r²SCAN+rVV10 gives BiIn2Te4 (space group P4/nnc) a vibrational free energy F_vib at T = 50 K of 16 meV atom⁻¹, a vibrational free energy F_vib at T = 100 K of 7 meV atom⁻¹, a vibrational free energy F_vib at T = 200 K of -26 meV atom⁻¹, a vibrational free energy F_vib at T = 298 K of -70 meV atom⁻¹, a vibrational free energy F_vib at T = 600 K of -251 meV atom⁻¹ and a vibrational free energy F_vib at T = 1000 K of -550 meV atom⁻¹.
r²SCAN+rVV10 gives rock-salt EuTe (space group Fm-3m) a vibrational free energy F_vib at T = 50 K of 15 meV atom⁻¹, a vibrational free energy F_vib at T = 100 K of 7 meV atom⁻¹, a vibrational free energy F_vib at T = 200 K of -24 meV atom⁻¹, a vibrational free energy F_vib at T = 298 K of -68 meV atom⁻¹, a vibrational free energy F_vib at T = 600 K of -246 meV atom⁻¹ and a vibrational free energy F_vib at T = 1000 K of -543 meV atom⁻¹.
r²SCAN+rVV10 gives C14H26CoO6 (space group P-1, #2) a vibrational free energy F_vib at T = 50 K of 226 meV atom⁻¹, a vibrational free energy F_vib at T = 100 K of 225 meV atom⁻¹, a vibrational free energy F_vib at T = 200 K of 220 meV atom⁻¹, a vibrational free energy F_vib at T = 298 K of 211 meV atom⁻¹, a vibrational free energy F_vib at T = 600 K of 165 meV atom⁻¹ and a vibrational free energy F_vib at T = 1000 K of 70 meV atom⁻¹.
r2SCAN meta-GGA gives Sr2Te3O8 (space group C2/c, #15) a vibrational free energy F_vib at T = 50 K of 56 meV atom⁻¹, a vibrational free energy F_vib at T = 100 K of 53 meV atom⁻¹, a vibrational free energy F_vib at T = 200 K of 37 meV atom⁻¹, a vibrational free energy F_vib at T = 298 K of 13 meV atom⁻¹, a vibrational free energy F_vib at T = 600 K of -99 meV atom⁻¹ and a vibrational free energy F_vib at T = 1000 K of -303 meV atom⁻¹.
r²SCAN+rVV10 gives FrGeCl3 (space group R3m) a vibrational free energy F_vib at T = 50 K of 19 meV atom⁻¹, a vibrational free energy F_vib at T = 100 K of 10 meV atom⁻¹, a vibrational free energy F_vib at T = 200 K of -22 meV atom⁻¹, a vibrational free energy F_vib at T = 298 K of -65 meV atom⁻¹, a vibrational free energy F_vib at T = 600 K of -241 meV atom⁻¹ and a vibrational free energy F_vib at T = 1000 K of -535 meV atom⁻¹.
r2SCAN meta-GGA gives Li2PdH2 (space group I4/mmm, #139) a vibrational free energy F_vib at T = 50 K of 99 meV atom⁻¹, a vibrational free energy F_vib at T = 100 K of 98 meV atom⁻¹, a vibrational free energy F_vib at T = 200 K of 89 meV atom⁻¹, a vibrational free energy F_vib at T = 298 K of 75 meV atom⁻¹, a vibrational free energy F_vib at T = 600 K of -1 meV atom⁻¹ and a vibrational free energy F_vib at T = 1000 K of -152 meV atom⁻¹.
r²SCAN+U predicts that YCrO4 (space group I4_122, #98) has a vibrational free energy F_vib at T = 50 K of 70 meV atom⁻¹, a vibrational free energy F_vib at T = 100 K of 69 meV atom⁻¹, a vibrational free energy F_vib at T = 200 K of 59 meV atom⁻¹, a vibrational free energy F_vib at T = 298 K of 43 meV atom⁻¹, a vibrational free energy F_vib at T = 600 K of -43 meV atom⁻¹ and a vibrational free energy F_vib at T = 1000 K of -213 meV atom⁻¹.
r²SCAN+U gives Li3MnO4 (space group Pmn2_1, #31) a vibrational free energy F_vib at T = 50 K of 78 meV atom⁻¹, a vibrational free energy F_vib at T = 100 K of 77 meV atom⁻¹, a vibrational free energy F_vib at T = 200 K of 71 meV atom⁻¹, a vibrational free energy F_vib at T = 298 K of 58 meV atom⁻¹, a vibrational free energy F_vib at T = 600 K of -15 meV atom⁻¹ and a vibrational free energy F_vib at T = 1000 K of -165 meV atom⁻¹.
r2SCAN meta-GGA gives Ba3La4O9 (space group R3, #146) a vibrational free energy F_vib at T = 50 K of 39 meV atom⁻¹, a vibrational free energy F_vib at T = 100 K of 35 meV atom⁻¹, a vibrational free energy F_vib at T = 200 K of 17 meV atom⁻¹, a vibrational free energy F_vib at T = 298 K of -11 meV atom⁻¹, a vibrational free energy F_vib at T = 600 K of -138 meV atom⁻¹ and a vibrational free energy F_vib at T = 1000 K of -365 meV atom⁻¹.
r²SCAN+rVV10 predicts that MgS2O6F2 (space group P-3) has a vibrational free energy F_vib at T = 50 K of 95 meV atom⁻¹, a vibrational free energy F_vib at T = 100 K of 93 meV atom⁻¹, a vibrational free energy F_vib at T = 200 K of 84 meV atom⁻¹, a vibrational free energy F_vib at T = 298 K of 69 meV atom⁻¹, a vibrational free energy F_vib at T = 600 K of -9 meV atom⁻¹ and a vibrational free energy F_vib at T = 1000 K of -164 meV atom⁻¹.
r²SCAN+U gives KCeF4 (space group Pnma, #62) a vibrational free energy F_vib at T = 50 K of 40 meV atom⁻¹, a vibrational free energy F_vib at T = 100 K of 37 meV atom⁻¹, a vibrational free energy F_vib at T = 200 K of 23 meV atom⁻¹, a vibrational free energy F_vib at T = 298 K of -1 meV atom⁻¹, a vibrational free energy F_vib at T = 600 K of -117 meV atom⁻¹ and a vibrational free energy F_vib at T = 1000 K of -330 meV atom⁻¹.
r²SCAN+rVV10 predicts that InSiS3 (space group P-31m) has a vibrational free energy F_vib at T = 50 K of 46 meV atom⁻¹, a vibrational free energy F_vib at T = 100 K of 44 meV atom⁻¹, a vibrational free energy F_vib at T = 200 K of 29 meV atom⁻¹, a vibrational free energy F_vib at T = 298 K of 6 meV atom⁻¹, a vibrational free energy F_vib at T = 600 K of -106 meV atom⁻¹ and a vibrational free energy F_vib at T = 1000 K of -312 meV atom⁻¹.
r2SCAN meta-GGA predicts that B2 NiAl (space group Pm-3m, #221) has a vibrational free energy F_vib at T = 50 K of 44 meV atom⁻¹, a vibrational free energy F_vib at T = 100 K of 42 meV atom⁻¹, a vibrational free energy F_vib at T = 200 K of 30 meV atom⁻¹, a vibrational free energy F_vib at T = 298 K of 9 meV atom⁻¹, a vibrational free energy F_vib at T = 600 K of -98 meV atom⁻¹ and a vibrational free energy F_vib at T = 1000 K of -298 meV atom⁻¹.
r2SCAN meta-GGA gives Ag3AsO4 (space group R3c, #161) a vibrational free energy F_vib at T = 50 K of 50 meV atom⁻¹, a vibrational free energy F_vib at T = 100 K of 45 meV atom⁻¹, a vibrational free energy F_vib at T = 200 K of 24 meV atom⁻¹, a vibrational free energy F_vib at T = 298 K of -5 meV atom⁻¹, a vibrational free energy F_vib at T = 600 K of -132 meV atom⁻¹ and a vibrational free energy F_vib at T = 1000 K of -358 meV atom⁻¹.
r2SCAN meta-GGA predicts that ScRu6P4 (space group P-6m2, #187) has a vibrational free energy F_vib at T = 50 K of 44 meV atom⁻¹, a vibrational free energy F_vib at T = 100 K of 42 meV atom⁻¹, a vibrational free energy F_vib at T = 200 K of 30 meV atom⁻¹, a vibrational free energy F_vib at T = 298 K of 8 meV atom⁻¹, a vibrational free energy F_vib at T = 600 K of -99 meV atom⁻¹ and a vibrational free energy F_vib at T = 1000 K of -300 meV atom⁻¹.
r²SCAN+U gives FeTi2O2(PO4)2 (space group P2_1/c, #14) a vibrational free energy F_vib at T = 50 K of 88 meV atom⁻¹, a vibrational free energy F_vib at T = 100 K of 87 meV atom⁻¹, a vibrational free energy F_vib at T = 200 K of 80 meV atom⁻¹, a vibrational free energy F_vib at T = 298 K of 67 meV atom⁻¹, a vibrational free energy F_vib at T = 600 K of -6 meV atom⁻¹ and a vibrational free energy F_vib at T = 1000 K of -154 meV atom⁻¹.
r2SCAN meta-GGA predicts that Na5NpO6 (space group C2/m) has a vibrational free energy F_vib at T = 50 K of 54 meV atom⁻¹, a vibrational free energy F_vib at T = 100 K of 52 meV atom⁻¹, a vibrational free energy F_vib at T = 200 K of 41 meV atom⁻¹, a vibrational free energy F_vib at T = 298 K of 22 meV atom⁻¹, a vibrational free energy F_vib at T = 600 K of -76 meV atom⁻¹ and a vibrational free energy F_vib at T = 1000 K of -262 meV atom⁻¹.
r²SCAN+rVV10 gives V4SiTe4 (space group Pbam, #55) a vibrational free energy F_vib at T = 50 K of 37 meV atom⁻¹, a vibrational free energy F_vib at T = 100 K of 33 meV atom⁻¹, a vibrational free energy F_vib at T = 200 K of 15 meV atom⁻¹, a vibrational free energy F_vib at T = 298 K of -13 meV atom⁻¹, a vibrational free energy F_vib at T = 600 K of -140 meV atom⁻¹ and a vibrational free energy F_vib at T = 1000 K of -368 meV atom⁻¹.
r²SCAN+U predicts that FeO (space group C2/c, #15) has a vibrational free energy F_vib at T = 50 K of 53 meV atom⁻¹, a vibrational free energy F_vib at T = 100 K of 52 meV atom⁻¹, a vibrational free energy F_vib at T = 200 K of 42 meV atom⁻¹, a vibrational free energy F_vib at T = 298 K of 24 meV atom⁻¹, a vibrational free energy F_vib at T = 600 K of -72 meV atom⁻¹ and a vibrational free energy F_vib at T = 1000 K of -256 meV atom⁻¹.
r2SCAN meta-GGA predicts that A15 Nb3Pt (space group Pm-3n) has a vibrational free energy F_vib at T = 50 K of 25 meV atom⁻¹, a vibrational free energy F_vib at T = 100 K of 21 meV atom⁻¹, a vibrational free energy F_vib at T = 200 K of -2 meV atom⁻¹, a vibrational free energy F_vib at T = 298 K of -36 meV atom⁻¹, a vibrational free energy F_vib at T = 600 K of -183 meV atom⁻¹ and a vibrational free energy F_vib at T = 1000 K of -437 meV atom⁻¹.
r²SCAN+rVV10 gives SnSO4 (space group P-1, #2) a vibrational free energy F_vib at T = 50 K of 84 meV atom⁻¹, a vibrational free energy F_vib at T = 100 K of 81 meV atom⁻¹, a vibrational free energy F_vib at T = 200 K of 68 meV atom⁻¹, a vibrational free energy F_vib at T = 298 K of 48 meV atom⁻¹, a vibrational free energy F_vib at T = 600 K of -45 meV atom⁻¹ and a vibrational free energy F_vib at T = 1000 K of -220 meV atom⁻¹.
r2SCAN meta-GGA predicts that LiBeSb (space group P6_3mc, #186) has a vibrational free energy F_vib at T = 50 K of 49 meV atom⁻¹, a vibrational free energy F_vib at T = 100 K of 47 meV atom⁻¹, a vibrational free energy F_vib at T = 200 K of 35 meV atom⁻¹, a vibrational free energy F_vib at T = 298 K of 13 meV atom⁻¹, a vibrational free energy F_vib at T = 600 K of -91 meV atom⁻¹ and a vibrational free energy F_vib at T = 1000 K of -288 meV atom⁻¹.
r²SCAN+rVV10 predicts that 2H-PbI2 (space group P-3m1, #164) has a vibrational free energy F_vib at T = 50 K of 9 meV atom⁻¹, a vibrational free energy F_vib at T = 100 K of -4 meV atom⁻¹, a vibrational free energy F_vib at T = 200 K of -45 meV atom⁻¹, a vibrational free energy F_vib at T = 298 K of -98 meV atom⁻¹, a vibrational free energy F_vib at T = 600 K of -307 meV atom⁻¹ and a vibrational free energy F_vib at T = 1000 K of -644 meV atom⁻¹.
r2SCAN meta-GGA gives KGa(SeO3)2 (space group Pnma, #62) a vibrational free energy F_vib at T = 50 K of 65 meV atom⁻¹, a vibrational free energy F_vib at T = 100 K of 63 meV atom⁻¹, a vibrational free energy F_vib at T = 200 K of 51 meV atom⁻¹, a vibrational free energy F_vib at T = 298 K of 32 meV atom⁻¹, a vibrational free energy F_vib at T = 600 K of -62 meV atom⁻¹ and a vibrational free energy F_vib at T = 1000 K of -243 meV atom⁻¹.
r²SCAN+U gives tetragonal spinel CoMn2O4 a vibrational free energy F_vib at T = 50 K of 67 meV atom⁻¹, a vibrational free energy F_vib at T = 100 K of 66 meV atom⁻¹, a vibrational free energy F_vib at T = 200 K of 59 meV atom⁻¹, a vibrational free energy F_vib at T = 298 K of 44 meV atom⁻¹, a vibrational free energy F_vib at T = 600 K of -37 meV atom⁻¹ and a vibrational free energy F_vib at T = 1000 K of -199 meV atom⁻¹.
r²SCAN+U predicts that quadruple perovskite YCu3Fe4O12 (space group Im-3, #204) has a vibrational free energy F_vib at T = 50 K of 67 meV atom⁻¹, a vibrational free energy F_vib at T = 100 K of 66 meV atom⁻¹, a vibrational free energy F_vib at T = 200 K of 59 meV atom⁻¹, a vibrational free energy F_vib at T = 298 K of 44 meV atom⁻¹, a vibrational free energy F_vib at T = 600 K of -37 meV atom⁻¹ and a vibrational free energy F_vib at T = 1000 K of -201 meV atom⁻¹.
r2SCAN meta-GGA gives Ba2Cu7(AsO4)6 (space group P-1, #2) a vibrational free energy F_vib at T = 50 K of 69 meV atom⁻¹, a vibrational free energy F_vib at T = 100 K of 67 meV atom⁻¹, a vibrational free energy F_vib at T = 200 K of 56 meV atom⁻¹, a vibrational free energy F_vib at T = 298 K of 38 meV atom⁻¹, a vibrational free energy F_vib at T = 600 K of -53 meV atom⁻¹ and a vibrational free energy F_vib at T = 1000 K of -228 meV atom⁻¹.
r2SCAN meta-GGA predicts that CoNiSi4 (space group R-3m) has a vibrational free energy F_vib at T = 50 K of 56 meV atom⁻¹, a vibrational free energy F_vib at T = 100 K of 55 meV atom⁻¹, a vibrational free energy F_vib at T = 200 K of 47 meV atom⁻¹, a vibrational free energy F_vib at T = 298 K of 31 meV atom⁻¹, a vibrational free energy F_vib at T = 600 K of -56 meV atom⁻¹ and a vibrational free energy F_vib at T = 1000 K of -230 meV atom⁻¹.
r2SCAN meta-GGA predicts that beta-Ge3N4 has a vibrational free energy F_vib at T = 50 K of 88 meV atom⁻¹, a vibrational free energy F_vib at T = 100 K of 88 meV atom⁻¹, a vibrational free energy F_vib at T = 200 K of 81 meV atom⁻¹, a vibrational free energy F_vib at T = 298 K of 69 meV atom⁻¹, a vibrational free energy F_vib at T = 600 K of -1 meV atom⁻¹ and a vibrational free energy F_vib at T = 1000 K of -145 meV atom⁻¹.
r²SCAN+U gives Ba4NdMn3O12 (space group R-3m) a vibrational free energy F_vib at T = 50 K of 54 meV atom⁻¹, a vibrational free energy F_vib at T = 100 K of 51 meV atom⁻¹, a vibrational free energy F_vib at T = 200 K of 37 meV atom⁻¹, a vibrational free energy F_vib at T = 298 K of 15 meV atom⁻¹, a vibrational free energy F_vib at T = 600 K of -91 meV atom⁻¹ and a vibrational free energy F_vib at T = 1000 K of -289 meV atom⁻¹.
r2SCAN meta-GGA gives calcite-type GaBO3 a vibrational free energy F_vib at T = 50 K of 104 meV atom⁻¹, a vibrational free energy F_vib at T = 100 K of 104 meV atom⁻¹, a vibrational free energy F_vib at T = 200 K of 99 meV atom⁻¹, a vibrational free energy F_vib at T = 298 K of 89 meV atom⁻¹, a vibrational free energy F_vib at T = 600 K of 30 meV atom⁻¹ and a vibrational free energy F_vib at T = 1000 K of -99 meV atom⁻¹.
r2SCAN meta-GGA gives Ca2ZrO4 (space group Pbam) a vibrational free energy F_vib at T = 50 K of 61 meV atom⁻¹, a vibrational free energy F_vib at T = 100 K of 60 meV atom⁻¹, a vibrational free energy F_vib at T = 200 K of 52 meV atom⁻¹, a vibrational free energy F_vib at T = 298 K of 36 meV atom⁻¹, a vibrational free energy F_vib at T = 600 K of -49 meV atom⁻¹ and a vibrational free energy F_vib at T = 1000 K of -219 meV atom⁻¹.